Computed values

pristine TiN(100), reaction [C2H5S]* + Mo(CO)6 → [C2H5S]Mo(CO)5* + CO at a full inhibitor layer of ethanethiol (bound by EtSH → C2H5S* + ½ H2; 5.0 per nm²), 10 Pa gas pressure, 1.78 nm² cell by transition-state theory on r²SCAN+rVV10 (remark: not checked against measurements; an unconfirmed saddle; other bonds change too; with estimated vibrations) -> log10(k_−1/s⁻¹) for the reverse step at 250 °C 6.8, log10 of the reactive sticking probability at 250 °C -16.7
clean (111) surface of copper, reaction Ir(MeCp)(chd) → Ir(MeCp)* + chd* (Ir(MeCp)(chd) = (1,3-cyclohexadiene)(methylcyclopentadienyl)iridium), simulation cell cross-section 0.88 nm² by r²SCAN+rVV10 (remark: not checked against measurements) -> energy change of reaction from isolated reactants to adsorbed products -1.00 eV
amorphous SiO2 with 4.1 OH per nm², reaction O-H* + HfCl4 → O-HfCl3* + HCl at a full inhibitor layer of phenylphosphonic acid (bound by PhPO3H2 + OH* → PC6H6O3* + H2O; 3.4 per nm²), 1.45 nm² cell by ωB97M-V//r²SCAN+rVV10 (remark: not checked against measurements; a surface atom is drawn up, over an unknown barrier; one patch of a glass that a learned potential made; the slab has a lower form) -> ΔE_r for non-interacting reactants going to non-interacting products -0.83 eV
clean (0001) surface of ruthenium, bis(ethylcyclopentadienyl)ruthenium adsorbed on a full inhibitor layer of phenol (bound by phenol → C6H5O* + ½ H2; 2.5 per nm²), simulation cell cross-section 1.57 nm² by optB88-vdW//r²SCAN+rVV10 (remark: not checked against measurements) -> energy of molecular adsorption, with negative values meaning bound -1.11 eV
clean (110) surface of tungsten, reaction MoCp2H2 → C10H11Mo* + H* (by C-H scission; MoCp2H2 = bis(cyclopentadienyl)dihydridomolybdenum) at a full inhibitor layer of acetylacetone (enol) (bound by Hacac → C5H7O2* + ½ H2; 2.7 per nm²), 10 Pa gas pressure, 1.48 nm² cell by transition-state theory on r²SCAN+rVV10 (remark: not checked against measurements; the inhibitors move aside, over an unknown barrier; with estimated vibrations) -> decadic logarithm of the rate coefficient in s⁻¹ for reaction out of the adsorbed state at 250 °C -10.1, log10(k_−1/s⁻¹) for the reverse step at 250 °C 6.6, log10 of the reactive sticking probability at 250 °C -22.7
amorphous HfO2 with 6.7 OH per nm², reaction OctPO3H2 → C8H18O3P* + H* (by O-H scission; OctPO3H2 = octylphosphonic acid), 2.39 nm² cell by optB88-vdW//r²SCAN+rVV10 (remark: r2SCAN+rVV10 missed its lab check on barriers; a lower path may exist; one patch of a glass that a learned potential made) -> surface reaction barrier starting from the adsorbed state 0.05 eV, TS energy relative to separated reactants -2.32 eV